Computed values

[r2SCAN + defect scattering theory] Al3Nb (niobium trialuminide) in I4/mmm, Ti replacing Al, Al(4d) site in the D0_22 phase (remark: not checked against measurements; only the initial slope, as a whole at.% may add far less; may not be converged with the cell's size): Tr(Δρ0)/(3c) (c → 0) = 41.0 μΩ cm per at.%, a-axis residual resistivity per atomic percent in the dilute limit = 33.9 μΩ cm per at.%, specific residual resistivity along the c axis (dilute limit) = 55.3 μΩ cm per at.%
[PBEsol + defect scattering theory] LuSi in Cmcm, interstitial N (remark: not checked against measurements): Tr(Δρ0)/(3c) (c → 0) = 32.9 μΩ cm per at.%
[r2SCAN + defect scattering theory] ZrSi2 (zirconium disilicide) in Cmcm, Si vacancy, Wyckoff 4c site of Si, shortest interatomic distance 2.39 Å (to Si) (remark: not checked against measurements; may not be converged with the cell's size): Tr(Δρ0)/(3c) (c → 0) = 34.3 μΩ cm per at.%, a-axis residual resistivity per atomic percent in the dilute limit = 26.0 μΩ cm per at.%, specific residual resistivity along the b axis (dilute limit) = 53.5 μΩ cm per at.%, specific residual resistivity along the c axis (dilute limit) = 23.3 μΩ cm per at.%
[r2SCAN + defect scattering theory] Mo3Si (trimolybdenum silicide) in Pm-3n, Cu replacing Si (remark: not checked against measurements): residual resistivity increase per at.% of defects, dilute limit = 5.31 μΩ cm per at.%
[r2SCAN + defect scattering theory] HfSi (hafnium monosilicide) in Pnma, Si vacancy (remark: not checked against measurements; only the initial slope, as a whole at.% may add far less; spin-orbit coupling would change it): Tr(Δρ0)/(3c) (c → 0) = 99.3 μΩ cm per at.%, a-axis residual resistivity per atomic percent in the dilute limit = 109 μΩ cm per at.%, specific residual resistivity along the b axis (dilute limit) = 101 μΩ cm per at.%, specific residual resistivity along the c axis (dilute limit) = 87.5 μΩ cm per at.%
[PBEsol + defect scattering theory] CoSi (cobalt monosilicide) in P213, B replacing Si (remark: not checked against measurements; only the initial slope, as a whole at.% may add far less; may not be converged with the cell's size): residual resistivity increase per at.% of defects, dilute limit = 58.3 μΩ cm per at.%
[RPBE + defect scattering theory] Ni2Al3 in P-3m1, Al vacancy, the 2d Al site (remark: not checked against measurements): Tr(Δρ0)/(3c) (c → 0) = 14.8 μΩ cm per at.%
[LAK + defect scattering theory] Al3Ti (titanium trialuminide) in I4/mmm, W replacing Al, Al 2b site, D0_22 structure (remark: not checked against measurements): Tr(Δρ0)/(3c) (c → 0) = 13.6 μΩ cm per at.%